Calculated properties

amorphous In-Zn oxide (In:Zn = 1:3), In atom (bonded to 5 O; 2.85 Å from the defect) at interstitial H (charge +1; as a hydroxyl; nearest metals Zn at 2.3 Å, In at 2.7 Å, Zn at 2.7 Å, Zn at 2.8 Å and In at 2.8 Å)
functional: LAK on r2SCAN geometries
remark: such values missed their lab check, which had only other elements; a learned potential made the glass
C_Q(¹¹⁵In): -184 MHz

monoclinic hafnium dioxide (P21/c, No. 14), selenium substituting for oxygen (Se_{O}), on the O site with 3 Hf neighbours at a mean 2.08 Å, net spin 0 μB at charge +2 and 1 μB at charge +1
functional: HISS
remark: it has rearranged away from the named sites; one charge is never the lowest (negative U); such values missed their lab check
classical (Franck-Condon) emission energy for radiative electron capture at charge +2: 1.22 eV
vertical photoionization energy for electron emission from charge state +1: 5.65 eV

fluorinated α-Al2O3(0001), with 15.3 F per nm², reaction Al(C2H5)* + F* + C2H6(g) → Al(C2H5)2* + HF(g) at a top Al atom (originally bonded to 3 O and 3 F), 1.37 nm² cell
functional: RPBE//r2SCAN+rVV10
remark: not checked against measurements
ΔE_rxn for the ligand-uptake step: 3.92 eV

electron-induced heterolytic cleavage OsOF2 → OsF2⁺ + O⁻ in the gas phase
functional: ωB97M-V//ωB97X-D3(BJ)
remark: not checked against measurements
Eth (thermochemical, 0 K): 13.99 eV